Calculated properties

- Ti₃MoSe₆ [R3̄]: SevenNet-l3i5 (machine-learned potential) elastic constant C44 52.28 GPa, Poisson's ratio (Hill average) 0.257, longitudinal speed of sound in a polycrystal 4.492 km/s, transverse speed of sound in a polycrystal 2.570 km/s, elastic Debye temperature 310.9 K
- PbP [P3̄m1]: optB88-vdW elastic constant C44 -15.20 GPa